| compound | symmetry | case | functional | remark | apparent charge-carrier density from the modulus of the mean Hall constant at 295 K [×10²² cm⁻³] | Hall mobility μ_H at 295 K per nanometer of mean free path [cm²/(V s)] |
|---|---|---|---|---|---|---|
| BaCu2P4 | #70 | r²SCAN geometry, a < b < c setting | r2SCAN + Boltzmann transport with a constant mean free path | this method missed its lab check; the bands' parts of the mean Hall coefficient nearly cancel, so unequal scattering could change even its sign | 4.12 | 0.155 |
| Sc2Ir5SiB2 | P4/mbm | r2SCAN structure | HSE06 + Boltzmann transport with a constant mean free path | the same calculation in r2SCAN missed its lab check; so anisotropic that a polycrystal's value can lie far from the mean | 0.951 | 2.80 |
| LaPd2Al3 | #191 | DFT-r2SCAN optimised crystal structure | HSE06 + Boltzmann transport with a constant mean free path | the same calculation in r2SCAN missed its lab check | 6.20 | 0.836 |
| HfCo6Ge6 | #191 | DFT-r2SCAN optimised crystal structure | PBEsol + Boltzmann transport with a constant mean free path | the same calculation in r2SCAN missed its lab check; so anisotropic that a polycrystal's value can lie far from the mean | 3.08 | 1.25 |
| LaZn2 | #74 | geometry optimized at the r²SCAN level, axis convention a < c < b | r2SCAN + Boltzmann transport with a constant mean free path | this method missed its lab check; the bands' parts of the mean Hall coefficient nearly cancel, so unequal scattering could change even its sign | 6.95 | 0.643 |
| MgIr3Si7 | #167 | DFT-r2SCAN optimised crystal structure | r2SCAN+SOC + Boltzmann transport with a constant mean free path | the same calculation in r2SCAN missed its lab check | 0.857 | 2.57 |
| LiRhIn2 | #225 | DFT-r2SCAN optimised crystal structure | PBEsol + Boltzmann transport with a constant mean free path | the same calculation in r2SCAN missed its lab check | 8.15 | 0.810 |
| bcc Rb | - | DFT-r2SCAN optimised crystal structure | r2SCAN + Boltzmann transport with a constant mean free path | this method missed its lab check | 1.05 | 2.24 |
| Bi2Ir2O7 | #227 | DFT-r2SCAN optimised crystal structure | PBEsol + Boltzmann transport with a constant mean free path | the same calculation in r2SCAN missed its lab check | 1.52 | 1.82 |
| KHg | #2 | r²SCAN geometry, a < b < c setting | PBEsol + Boltzmann transport with a constant mean free path | the same calculation in r2SCAN missed its lab check; so anisotropic that a polycrystal's value can lie far from the mean | 2.11 | 0.739 |
| Y4Rh9Si5 | #166 | DFT-r2SCAN optimised crystal structure | r2SCAN + Boltzmann transport with a constant mean free path | this method missed its lab check; so anisotropic that a polycrystal's value can lie far from the mean | 1.28 | 2.45 |
| Y3Au2 | P4/mbm | r2SCAN structure | PBEsol + Boltzmann transport with a constant mean free path | the same calculation in r2SCAN missed its lab check | 2.83 | 1.00 |
| Pt5TlP | #123 | DFT-r2SCAN optimised crystal structure | HSE06 + Boltzmann transport with a constant mean free path | the same calculation in r2SCAN missed its lab check | 0.804 | 2.57 |
| BaPdSi3 | I4mm | r2SCAN structure | LAK + Boltzmann transport with a constant mean free path | the same calculation in r2SCAN missed its lab check | 63.0 | 0.0643 |
| SrPtAs | P63/mmc | r2SCAN structure | r2SCAN + Boltzmann transport with a constant mean free path | this method missed its lab check; so anisotropic that a polycrystal's value can lie far from the mean | 1.21 | 3.41 |
| skutterudite-type NiP3 | - | DFT-r2SCAN optimised crystal structure | r2SCAN + Boltzmann transport with a constant mean free path | this method missed its lab check; the bands' parts of the mean Hall coefficient nearly cancel, so unequal scattering could change even its sign | 3.40 | 0.867 |